Simulation summary

When Nb5Ta2C7 (space group C2/m, no. 12) (C2/m order with 33% unlike pairs) is calculated with DFT (PBEsol), the E_form is -0.65 eV atom⁻¹.
We ran DFT (PBEsol) on Co4WTi (space group R-3m, no. 166) and found that its E_form is -0.18 eV atom⁻¹.
We ran AM05 on In3GaCdZnO8 (space group R3m, no. 160) (remark: doubtful: it includes the strain energy of another functional's geometry) and found that its E_form is -1.53 eV atom⁻¹.
When TiWCSi (space group R3m, no. 160) is calculated with DFT-LDA (remark: doubtful: it includes the strain energy of another functional's geometry), the E_form is -0.43 eV atom⁻¹.
We ran PET-OMAD-S (machine-learned potential) on SnSeTe (space group P3m1, no. 156) (remark: doubtful: it includes the strain energy of another functional's geometry) and found that its E_form is -0.21 eV atom⁻¹.
When GaIn4AsSb4 (space group R-3m, no. 166) is calculated with DFT-LDA, the E_form is -0.01 eV atom⁻¹.
When ordered Sn0.5Si0.5O2 (space group Pmmm, no. 47) is calculated with MACE-MPA-0 (machine-learned potential), the E_form is -2.07 eV atom⁻¹.
When ZnSn3O4 (space group P4mm, no. 99) is calculated with vdW-DF-cx, the E_form is -1.40 eV atom⁻¹.
When Sr3P2As4Cl4 (space group P3m1, no. 156) is calculated with rev-vdW-DF2, the E_form is -0.89 eV atom⁻¹.
We ran DFT (PBE) on Sn2SiGeO8 (space group Imm2) (remark: doubtful: it includes the strain energy of another functional's geometry) and found that its E_form is -1.61 eV atom⁻¹.
We ran PET-OMat-S+D3(BJ) (machine-learned potential) on AlIn2Sc2N5 (space group R3m, no. 160) and found that its E_form is -1.01 eV atom⁻¹.
We ran DFT (r2SCAN) on BiLiSCl2 (space group Cmcm, no. 63) (remark: doubtful: it includes the strain energy of another functional's geometry) and found that its E_form is -1.26 eV atom⁻¹.
We ran DFT (PBE) on YNbO4 (space group Cmmm) (remark: doubtful: it includes the strain energy of another functional's geometry) and found that its E_form is -3.03 eV atom⁻¹.
We ran PBE+U on ZrNiCsF7 (space group Cmcm, no. 63) and found that its E_form is -3.39 eV atom⁻¹.
When HfZrTa2O8 (space group Pm) is calculated with DFT (r2SCAN), the E_form is -3.22 eV atom⁻¹.
When Al3P2As (space group P3m1, no. 156) is calculated with DFT (PBEsol), the E_form is -0.52 eV atom⁻¹.